DFT results

[Boltzmann transport with scattering in proportion to the density of states (r2SCAN's bands fitted to HSE06's, with spin-orbit coupling)] CdAlSbTe (R3m), temperature: 600, bands: hse06, doping: 20: Seebeck coefficient α with DOS-proportional scattering at an n-type carrier density of 10²⁰ cm⁻³ and 600 K = 33 uV/K, Seebeck coefficient α at 600 K for 10²⁰ cm⁻³ hole doping with relaxation time τ ∝ 1/DOS = 76 uV/K